Computed values

tetragonal RaAl$_{2}$Te$_{4}$ in I422, no. 97 was studied in r2SCAN+rVV10, where its E$_{form}$ equals -1.03 eV per atom. Within PBE, orthorhombic Tm$_{3}$Pd$_{4}$Ge$_{4}$ in Immm, no. 71 is found to have a modulus of rigidity of 57.8 GPa and a modulus of elasticity of 149 GPa.